DFT results

We ran r2SCAN+rVV10 on tetragonal (P4mm) KNbO$_3$(001) sandwiched between short-circuited V(001) electrodes (17 cation planes thick, ending in KO, bcc V strained to fit the film, started as one domain, polarity named as it started, planes counted from the interface that the polarization points away from) (remark: not checked against measurements; the electrode is strained by up to 5.8%; the film split into two opposed domains, so its polarization and field are only means) and found that its average Bader charge of the cations in cation plane 1 is 0.78 e, its average Bader charge of the cations in cation plane 2 is 2.78 e, its average Bader charge of the cations in cation plane 3 is 0.83 e, its average Bader charge of the cations in cation plane 4 is 2.83 e, its average Bader charge of the cations in cation plane 5 is 0.83 e and its average Bader charge of the cations in cation plane 6 is 2.83 e.

When a C atom (in a molecule with no bond to the surface; bonded to O and 2 C; one of 2 alike) of intact adsorbed acetylacetone (enol) on hydroxylated α-Al$_2$O$_3$(0001) (15.3 bridging OH/nm²) (coverage 0.73 per nm²) is calculated with PBEsol ΔSCF on r2SCAN+rVV10 geometries (remark: not checked against measurements; less sure, as electrons probably drifted into a level that the hole pulls down), the core-level C 1s binding-energy shift relative to C bonded to O and 2 C in gaseous Hacac, C-O 1.25 Å, C-C 1.43 to 1.50 Å is -1.02 eV.

We ran BEEF-vdW on rev-vdW-DF2 geometries on an ordered monolayer of the sulfonic acid C8H18O3S (R-SO3H → RSO3* + H*, R = octyl, H* on a surface anion) on clean hexagonal La$_2$O$_3$(0001) (2.99 molecules per nm², 2 per cell) (remark: this kind of calculation missed its lab check; such changes were mostly too negative; includes a rearrangement of the surface) and found that its change in work function after coating, taken as the vacuum-level step with band bending neglected is -0.28 eV.

When Mn on Hf's site in monoclinic HfO2 [P21/c] (charge -2, 5 unpaired electrons, no free-carrier scattering, 1e20 defects/cm³, axes a < b < c) is calculated with r2SCAN + T-matrix and Boltzmann transport (remark: this method missed its lab check on dopants that give free carriers; the defect's scattering is probably a little low; leaves out scattering by the defect's spin or reorientation; the host's anharmonic force constants fit less well than usual), the lattice contribution to the thermal conductivity parallel to a at room temperature is 11.6 W/mK, the lattice thermal conductivity along the b axis at room temperature is 12.8 W/mK and the lattice contribution to the thermal conductivity normal to both the a and b axes at room temperature is 9.92 W/mK.

We ran DFT-PBEsol on Gd-doped tetragonal (P42/nmc) HfO$_2$ with Gd on 6.25% of cation sites and compensating vacancies on 1.56% of O sites (clamped to the polar phase's (111) plane at -3% biaxial strain, in its own lowest orientation, one quasi-random Hf30Gd2O63 cell) (remark: the same calculation in r2SCAN+rVV10 missed its lab check; the tetragonal cell is distorted, and is tetragonal only on average) and found that its energy difference from the polar Pca2_1 film, E − E$_{film}$(Pca2_1) is -31.2 meV per formula unit.

When the magnesium-niobium pair (MgZr–NbZr) in m-ZrO$_2$ (charge -2, spin 1/2, about C1 symmetry, nucleus: O with 3 Zr at 2.15 to 2.26 Å and 1 Nb at 2.21 Å, 2.21 Å from the atom with the most spin) is calculated with hybrid DFT (HSE06), the isotropic part of the ¹⁷O hyperfine tensor is 1.32 MHz, the anisotropic ¹⁷O hyperfine coupling constant b (A∥ = a + 2b) is -2.82 MHz, the ¹⁷O NQCC is -0.91 MHz, the electric field gradient asymmetry parameter is 0.50, the Voronoi spin population of the atom is 0.027 electrons and the site-projected net spin of p character (PAW sphere) is 0.005 electrons.

We ran r2SCAN+rVV10 on a single Cr adatom on monolayer MoTe$_2$ (remark: this method missed its lab check on metal adatoms; the program warned about an electronic state) and found that its adatom binding energy relative to the free atom (negative = bound) is -1.127 eV.

We ran r2SCAN molecular dynamics on a knocked-on boron atom in BN (hexagonal BN structure, bonded to 3 N, 192-atom cell at 0 K, at r2SCAN+rVV10's lattice, kicked along [-0.54 -0.46 1 0.4], 43° from pointing at a bonded neighbour, on a line that passes 0.8 Å from the B atom 5.0 Å ahead, one trajectory after a recoil of 32.6 eV) and found that its displacement of the primary knock-on atom from its lattice site at 23.41 fs is 3.54 Å, its displacement of the primary knock-on atom from its lattice site at 34.01 fs is 3.78 Å, its displacement of the primary knock-on atom from its lattice site at 50.78 fs is 4.16 Å, its displacement of the primary knock-on atom from its lattice site at 75.96 fs is 4.57 Å, its displacement of the primary knock-on atom from its lattice site at 113.91 fs is 4.57 Å and its displacement of the primary knock-on atom from its lattice site at 172 fs is 4.44 Å.